First-principles data

Compound	Space group	Method	Density of states at the Fermi level with spin-orbit coupling [per eV per atom]
SnPd₄Sb₁₂	Im3̄	r2SCAN+rVV10	0.46